Calculated properties

According to r2SCAN, Zr3Pt2RhZn3 (P-62m) has a V/N of 17 Å³ per atom. At the r2SCAN level, O₂SSeSnSr₂ (#8) shows a V/N of 21 Å³ per atom. According to MACE-MPA-0 (machine-learned potential), O₈Sn₃Sr₂ (#12) has a V/N of 15 Å³ per atom. According to PBEsol, BaFNaS (#129) (uniaxially strained by +1.2% along [001]) has a V/N of 22 Å³ per atom. According to r2SCAN, Sr6AlFeO2 (Fm-3m) (-1% uniaxial strain along [111]) (remark: doubtful) has a V/N of 27 Å³ per atom. At the r2SCAN level, In₂SSn (#122) (uniaxially strained by +0.75% along [110]) shows a V/N of 31 Å³ per atom. According to HSE06, Hg₂Mg₃O₆Zn (#6) has a V/N of 12 Å³ per atom. According to BEEF-vdW, VB3 (C2/m) has a V/N of 8 Å³ per atom. According to r2SCAN+D3(BJ)-ATM, CuInSn (#216) has a V/N of 21 Å³ per atom. At the LDA level, AsBi₃Ga₄ (#160) shows a V/N of 29 Å³ per atom. At the r2SCAN level, Cs₂H₉Ni₃Rb (#166) shows a V/N of 13 Å³ per atom. According to vdW-DF3-opt2, Mg3HgSe4 (Cmmm) has a V/N of 22 Å³ per atom.